Computed values

1. amorphous SiO2 with 4.1 OH per nm², Hf(NO3)4 adsorbed on a full inhibitor layer of (dimethylamino)trimethylsilane (bound by SiMe3(NMe2) + H* → SiC3H9* + C2H7N; 2.8 per nm²), less one molecule per cell,, 1.45 nm² cell: r2SCAN+rVV10 (remark: not checked against measurements; one patch of a glass that a learned potential made; the slab has a lower form) molecular E_ads, negative for exothermic adsorption -1.04 eV
2. amorphous HfO2 film surface with an areal OH density of 6.7/nm², ethanol adsorbed, 1.19 nm² cell: r2SCAN+rVV10 (remark: not checked against measurements; one patch of a glass that a learned potential made) molecular E_ads, negative for exothermic adsorption -1.20 eV